Simulation summary

[RPBE//rev-vdW-DF2] iridium (211) substrate carrying an adsorbed layer of atomic carbon, lateral cell area: 1.09 nm² (remark: the surface itself rearranges; lies above a mixture of thinner and denser layers in rev-vdW-DF2): mean formation energy per adsorbate at 9.1 per nm², against CH4(g) and H2(g) = 2.13 eV
[RPBE + dilute-defect thermodynamics] AlCu (C2/m), antisite copper on the aluminum sublattice, multiplicity 2, point symmetry C_2h, lattice angle β = 125° (remark: not checked against measurements): E_f^eff (300 °C, stoichiometric) = 0.34 eV, effective defect formation energy E_f,eff from the local Arrhenius slope of concentration at 300 °C, off-stoichiometric with 0.2 at.% excess Al = 0.85 eV, effective defect formation energy E_f,eff from the local Arrhenius slope of concentration at 300 °C, off-stoichiometric with 0.2 at.% excess Cu = -0.01 eV